Calculated properties

formula; symmetry; functional; remark; result; lab value
Ba2Sb2Te; I4/mmm, No. 139; r2SCAN+rVV10; -; "Te 5s-band center vs. E_F (occupied states) -10.70 eV; 5p orbital population per Te atom (occupied states) 5.4; Te 5p-band center vs. E_F (occupied states) -2.40 eV"; -
Sr2Pt2Zn3; C2/m, No. 12; r2SCAN; -; bulk modulus K 68 GPa; -
ZrRh5Ga4; P4/mmm, No. 123; r2SCAN; -; mean atomic volume 14 Å^3/atom; -
TaZnAl4; Pmmm; r2SCAN; -; "Drude plasma frequency 5.64 eV; rms band velocity at the Fermi level 7.99 ×10⁵ m/s; figure of merit ρ_0λ 13.3 ×10⁻¹⁶ Ω m²; ħω_p,min 3.47 eV; largest principal plasma frequency 7.90 eV; resistivity × MFP along the best axis 7.06 ×10⁻¹⁶ Ω m²"; -
K2TiPoS2; Cmcm, No. 63; r2SCAN+rVV10; -; electron band mass 0.90 m_0; -
CaMg7Ni5; Imm2, No. 44; r2SCAN; -; "mean Bader charge on calcium atoms 1.27 e; mean Bader charge on magnesium atoms 1.34 e; mean Bader charge on nickel atoms -2.14 e"; -
LiCaMnCl5; C2/c; r2SCAN+U+rVV10; -; electron band mass 4.40 m_0; -
Rb3InSb2; Ibam, No. 72; r2SCAN+rVV10; -; "EFG V_zz (In) -0.56 ×10²¹ V/m²; EFG asymmetry parameter η at the In site 0.07; In quadrupolar coupling constant C_Q (absolute value) 10.5 MHz; highest ν_NQR(In) 1.75 MHz; EFG V_zz (Sb) -25.6 ×10²¹ V/m²; EFG asymmetry parameter η at the Sb site 0.19"; -
MgPd5Al2; Pbam; r2SCAN; -; "CIELAB lightness 84; CIELAB red-green coordinate a* 0.00; CIELAB b* 8; C* (CIELAB color) 8"; -
Sc6RhAl2; P-62m, No. 189; r2SCAN; -; density of states at the Fermi energy 0.76 per eV per atom; -
magnesium telluride; I4/m, No. 87; r2SCAN+rVV10; elastically unstable; density 3.23 g/cm³; MgTe (wurtzite, P63mc): density 3.85 g/cm³
spinel magnesium thiochromite; -; r2SCAN; -; "average atomic basin volume of magnesium from Bader analysis 6.4 Å^3; average atomic basin volume of chromium from Bader analysis 9.8 Å^3; average atomic basin volume of sulfur from Bader analysis 26.5 Å^3"; -
MoRhIr6; P-6m2; r2SCAN; -; "EFG V_zz (Mo) -1.52 ×10²¹ V/m²; EFG asymmetry parameter η at the Mo site 0.00; Mo quadrupolar coupling constant C_Q (absolute value) 0.806 MHz; highest ν_NQR(Mo) 0.242 MHz"; -
Zr3Ni2In3; P-62m, No. 189; r2SCAN; -; "Zr–Ni nearest-neighbor distance 2.74 angstrom; Ni–In nearest-neighbor distance 2.82 angstrom"; -
CsV2OS2; P4/mmm, No. 123; r2SCAN; -; "interband imaginary permittivity ε″ at 3 eV 3.8; interband imaginary permittivity ε″ at 5 eV 6.2"; -
Rb2ZnO2; P2_1/c, No. 14; r2SCAN; -; formation energy -1.4 eV atom⁻¹; -
Sc2Fe2In; C2/m, No. 12; r2SCAN; -; "real part of the relative permittivity at 633 nm 1.3; ε_2 at 633 nm 20"; -
Ta4OTe9I4; C2/c, No. 15; r2SCAN+rVV10; -; computed minimum direct band gap with spin-orbit coupling 0.63 eV; -
TiNbSn; P6_3/mmc, No. 194; r2SCAN; -; "CIELAB lightness 78; CIELAB red-green coordinate a* 0.00; CIELAB b* 1; C* (CIELAB color) 1"; -
Heusler Rh2MnGe; Fm-3m, No. 225; r2SCAN; -; "interband imaginary permittivity ε″ at 0.5 eV 19; interband imaginary permittivity ε″ at 0.75 eV 20; interband imaginary permittivity ε″ at 1 eV 17; interband imaginary permittivity ε″ at 1.25 eV 16; interband imaginary permittivity ε″ at 1.5 eV 17; interband imaginary permittivity ε″ at 2 eV 16"; -
BiNbSe; C2/m; r2SCAN; -; ⟨ε_2^inter⟩ (800–2500 nm) 18; -
Mn6Ge2CN; P-4m2; r2SCAN; -; mean atomic volume 13 Å^3/atom; -
C17H21BrO; P2_1, No. 4; HSE06; -; "computed minimum direct band gap 4.86 eV; computed band gap with SOC 4.55 eV"; -
CoNi6Zn; P4/mmm, No. 123; r2SCAN with spin–orbit coupling; -; "orbital moment μ_L of Co for spins parallel to the c axis 0.071 μB; orbital magnetic moment of cobalt with spins along the a axis 0.074 μB"; -